* Sr2YPSe6 (P-1, No. 2): r²SCAN ρ 4.59 g/cm3, E_hull (compound itself excluded from the hull) 123 meV atom⁻¹, cohesive energy E_c 4.11 eV/atom
* Zn2SnGeP4 (I-4, No. 82): r²SCAN cell volume per atom 21.2 Å³ per atom
* α-Fe2O3 (R-3c, No. 167): r2SCAN+U magnetic moment 0.00 μ_B/atom [observed: saturation moment per atom 0.002 μB (α (hematite), in a saturating field, along perpendicular to [111], weak ferromagnetic moment of canted antiferromagnet)]
* TiVSi4 (P6_422, No. 181): r²SCAN ρ 4.43 g/cm3, E_hull (compound itself excluded from the hull) 20 meV atom⁻¹, cohesive energy E_c 5.16 eV/atom, N(E_F) 0.27 per eV per atom